Q: What does MACE-MPA-0 (machine-learned potential) give for MnIr5 (Cmmm)?
A: The shear modulus (Hill average) is 195.9 GPa, the Young's modulus (Hill average) is 489.5 GPa, the highest zone-centre vibration of the computed cell is 205.0 cm⁻¹, the Poisson's ratio (Hill average) is 0.249, the longitudinal speed of sound in a polycrystal is 5.436 km/s and the transverse speed of sound in a polycrystal is 3.141 km/s.

Task: estimate the hybrid DFT (HSE06) result for In3Ga3As2Sb4 (C222) (1/1 superlattice).
Answer: volume 24 Å³ per atom

Task: estimate the hybrid DFT (HSE06) result for Cu3Ag3Al2 (Pmm2) (1/1 superlattice).
Answer: density of states within about 0.4 eV of the Fermi level 0.268 states/eV per atom

Q: What does DFT (PBEsol) give for AmI3 (P63/m)?
A: The largest spin moment on one atom is 6.154 μB.

Task: estimate the DFT (PBEsol) result for CaFeRuNi3 (P6/mmm) (2 + 2 superlattice).
Answer: volume 14 Å³ per atom

Q: What does DFT (r2SCAN) give for TiFeIrAl (F-43m)?
A: The hole mass (harmonic mean over directions) is 0.354 m_e.

Q: What does DFT (PBEsol) give for Ni2CuAl3 (Cmmm)?
A: The volume is 12 Å³ per atom.

Q: What does LDA (VWN) give for ordered Cu5Al0.5In0.5 (P-62m) (1/1 superlattice)?
A: The density of states within about 0.4 eV of the Fermi level is 0.286 states/eV per atom.